First-principles data

formula, case, method, remark, decadic logarithm of the ZPVE-corrected rate constant of the reverse reaction in s⁻¹ at 125 °C, decadic logarithm of the ZPVE-corrected rate constant of the reverse reaction in s⁻¹ at 400 °C
O vacancy close to the o-Hf0.5Zr0.5O2(100)/a-Al2O3 heterointerface, "0.8 Å into the orthorhombic Hf0.5Zr0.5O2 from interface 1, total charge +1, reaction: H in the O vacancy → the vacancy + H on a nearby anion", r2SCAN + transition-state theory with a kT/h prefactor, one path at one site in one model; a higher saddle may be missing; the products have a lower arrangement; not checked against measurements, 5.8, 8.9
near-interface Ge dangling bond with three Ge–Si back bonds in the SiO2/unstrained Si0.75Ge0.25(001) system, "0.5 Å into the Si0.75Ge0.25 from interface 2, total charge 0, reaction: Ge• + H2O → Ge-OH + H", r2SCAN+rVV10 + transition-state theory with a kT/h prefactor, "one path at one site in one model; the released atom ends up bonded, not free; not checked against measurements", 5.5, 8.7
Ge dangling bond (back-bonds to two Ge and one Si) near the interface of SiO2 on strain-relaxed Si0.25Ge0.75(001), "0.5 Å into the Si0.25Ge0.75 from interface 2, total charge 0, reaction: Ge-H + H2O → Ge-OH + H2", RPBE + transition-state theory with a kT/h prefactor, one path at one site in one model; the products have a lower arrangement; not checked against measurements, 1.7, 6.5
In dangling bond (backed by two As and two O) near the Al2O3/In-terminated InAs(001) interface, "1.0 Å into the InAs from interface 1, the upper cation-terminated (001) face of InAs against Al2O3, total charge 0, reaction: In• + NH3 → In-NH2 + H", HSE06 + transition-state theory with a kT/h prefactor, "one path at one site in one model; the released atom ends up bonded, not free; an end point may not be fully relaxed; may include a change elsewhere in the stack; not checked against measurements", 0.9, 6.0